Simulation summary

Formula & Symmetry & System & measured & Functional & Theoretical VBM–CBM gap [eV] \\
\hline
(112̄0) Ga₂AsSb surface & R3m, rhombohedral & t_film = 10.4 Å & bulk GaAs0.5Sb0.5 (alloy, F-43m): band gap 0.81 eV & PBE & 0.6 \\